Computed values

Calculations on a neutral V(Al) center in tetragonal AlCa2Sr in P4/mmm, tetragonal (32-atom cell, from the pure elements) with BEEF-vdW (remark: doubtful: it includes the strain energy of another functional's geometry) yield an energy of formation of 0.57 eV.